Cu$_5$Te$_4$ (No. 38) was studied in r2SCAN meta-GGA, where its density equals 7.19 g/cm3, its signed distance to the hull of all other phases (positive above) equals 6 meV atom⁻¹, its E$_{coh}$ equals 3.25 eV per atom and its DOS(E$_F$) equals 0.41 per eV per atom.
LaNiO3 (R-3c) was studied in r2SCAN meta-GGA, where its density equals 7.24 g/cm3, its signed distance to the hull of all other phases (positive above) equals -65 meV atom⁻¹, its E$_{coh}$ equals 5.91 eV per atom and its DOS(E$_F$) equals 0.12 per eV per atom. As measured, LaNiO3 (R-3c) has a density of 7.219 g/cm³ (rhombohedral).